First-principles data

Task: estimate the DFT (LDA) result for a nanosheet of SnSSe.
Answer: CBM depth below vacuum 5.44 eV